Computed values

Crystal & Symmetry & Method & Remark & Enthalpy of mixing ΔH$_{mix}$ from the R-3m end members GaBiTe$_{2}$ and GaBiSe$_{2}$ [meV atom⁻¹] \\
\hline
monoclinic Ga$_{3}$Bi$_{3}$TeSe$_{5}$ & #8 & r2SCAN+SOC & doubtful: it includes the strain energy of another functional's geometry & 8.147 \\